DFT results

m-HfO₂, Ti_Hf-C_O associate, charge +1, spin 1/2, on the O site with 3 Hf at a mean 2.08 Å, about C1 symmetry, nucleus: Hf with 6 O at 2.04 to 2.24 Å and 1 C at 2.36 Å, 2.36 Å from the atom with the most spin
functional: PBEsol on HSE06 geometries
remark: hardly checked against measurements for such a metal; this charge is never the stable one; the isotropic part lacks core polarization
¹⁷⁷Hf isotropic hyperfine parameter a_iso: 11.0 MHz
¹⁷⁷Hf dipolar HFC A_dip (A∥ = A_iso + 2A_dip): 1.77 MHz